crystal & symmetry & case & theory & remark & result \\
\hline
TaW$_{7}$ & No. 123 & nitrogen interstitial & r²SCAN & - & binding energy of a single interstitial N atom -0.21 eV; excess volume of the cell with one added N atom over the pristine cell 9.1 Å3; change in the cell's net magnetic moment due to a single nitrogen interstitial 0.00 Bohr magnetons \\
ScRhSb & No. 216 & (100) facet & BEEF-vdW, on RPBE's structures & - & E$_{ads}$(O) from BEEF-vdW -1.15 eV \\
gurimite (barium orthovanadate) & - & - & r²SCAN & - & CB to CB+1 separation ΔE at the CBM k-point 0.36 eV; minimum VB1–VB2 splitting over states near the VBM 0.00 eV; smallest principal effective mass of holes 2.21 m₀; m$_{h}$* along the heaviest direction 5.66 m₀; magnitude of the exchange splitting of the valence band edge 0.00 eV; energy separation between the highest and second-highest valence bands at the VBM k-point 0.00 eV \\
TlCu2TaS4 & Ama2 & - & r2SCAN, without spin-orbit coupling, over all directions & - & m$_{e}$* 1.29 m₀ \\
Bi$_{2}$CoMnO$_{6}$ & No. 15 & - & r2SCAN+U & - & theoretical E$_{g}$ 1.3 eV \\
eta-carbide Nb$_{3}$Cr$_{3}$C & - & - & PBEsol & - & bulk modulus B$_{0}$ 254 GPa \\
Ta2B & I4/m & (111) surface & r²SCAN & - & specific surface energy 3.4 J/m^2 \\
Ti8W2Os & C2/m & - & r²SCAN & the magnetic order is undecided & net spin moment 0.0 μB/atom \\
ThFe$_{2}$Co$_{3}$ & No. 65 & (131) facet & r²SCAN & - & work function 3.6 eV \\
ZrV$_{2}$Se$_{4}$ & No. 8 & - & r2SCAN+rVV10 & - & formation energy -1.3 eV per atom \\
Ag$_{8}$AlAs$_{7}$Se$_{16}$ & No. 2 & spin-unpolarized & r2SCANh & - & theoretical E$_{g}$ 1.0 eV \\
ScHf$_{4}$N$_{6}$ & No. 12 & - & r²SCAN & - & net spin moment 0.0 μB/atom \\
palladium diphosphide & No. 15 & - & the study of doping limits (r2SCAN, against HSE06's band edges) & - & n-type doping limit below the conduction band minimum -1.03 eV; Fermi-level limit for hole doping, measured upward from the top of the valence band -1.17 eV; doping limit (lesser of n-type and p-type) -1.17 eV \\
MgZn$_{2}$As$_{2}$ & No. 164 & (20-21) facet & r2SCAN+rVV10 & - & specific surface energy 0.7 J/m^2 \\
Ba$_{4}$Cu & No. 164 & - & vdW-DF3-opt2 & - & V/N 49 Å³ per atom \\
AgInTeS & No. 9 & - & HSE06 & - & theoretical minimum direct band gap 1.15 eV; theoretical band gap in the presence of spin-orbit coupling 1.07 eV; mass density 5.45 g/cm^3; E$_{hull}$ (compound itself excluded from the hull) 22 meV per atom \\
Lu15Bi16TaO48 & R3 & - & r²SCAN & - & net spin moment 0.0 μB/atom \\
Sr3SnV12O32 & Cm & - & r2SCAN+U & - & bulk modulus B$_{0}$ 52 GPa \\
Sr$_{2}$Zn$_{2}$In & No. 15 & (100) facet & r²SCAN & - & work function 2.3 eV \\
Pd$_{4}$Cu$_{3}$Ga$_{2}$ & No. 164 & - & r²SCAN & - & bulk modulus B$_{0}$ 171 GPa \\
La$_{12}$Y$_{11}$InO$_{24}$(O$_{2}$)$_{12}$ & No. 8 & - & r²SCAN & - & net spin moment 0.0 μB/atom \\
MgCd2Te3 & Cc & interstitial Be & r2SCAN+rVV10, against HSE06's band edges & - & donor level below the CBM 0.59 eV; depth ΔE of the deepest defect level from the closer of E$_{c}$ and E$_{v}$ 0.59 eV \\
Ni$_{4}$Pt$_{5}$ & No. 139 & - & r2SCAN+rVV10 & - & net spin moment 0.6 μB/atom \\
erbium stannate & No. 227 & - & a search for surface states (r2SCAN) & may differ on a face or cut of like energy; a learned potential puts a cut that couldn't be used 0.37 J/m² lower; 4f levels left out & theoretical extension of empty surface states into the gap from the conduction band edge 1.81 eV; theoretical band gap narrowing due to occupied surface states 1.03 eV; theoretical total in-gap energy width of surface states 2.85 eV \\